Simulation summary

| Crystal | System | Functional | Remark | Result |
|---|---|---|---|---|
| clean W(110) | reaction Hf(NMe2)4 → Hf(NMe2)3* + NMe2* (Hf(NMe2)4 = tetrakis(dimethylamido)hafnium) at a full inhibitor layer of butyl(dimethylamino)dimethylsilane (bound by SiMe2(nBu)(NMe2) → SiC8H20N* + ½ H2; 2.0 per nm²), less one molecule per cell,, 1.48 nm² supercell, gas pressure 10 Pa | transition-state theory on r²SCAN+rVV10 | not checked against measurements; from a constrained structure, not a true saddle; the product can fall back, so it assumes a further step that takes 1 s; the top may be a constrained point on the way into the layer; with estimated vibrations | log10(r_net / s⁻¹) per site at 150 °C, competing reactions neglected 0.5; log10(r_net / s⁻¹) per site at 250 °C, competing reactions neglected -2.7; log10(r_net / s⁻¹) per site at 350 °C, competing reactions neglected -5.4 |
| ferroelectric orthorhombic HfO2 | complex of an oxygen self-interstitial and titanium incorporated on the hafnium sublattice, most stable geometry for each charge state | r2SCAN | not checked against measurements | transition level ε(0/2-) measured from the VBM 1.59 eV; pressure dependence of the (0/-2) level above EV, d(ET − EV)/dP 5 meV/GPa; pressure coefficient of the depth of the (0/-2) charge transition level below the conduction band edge 7 meV/GPa |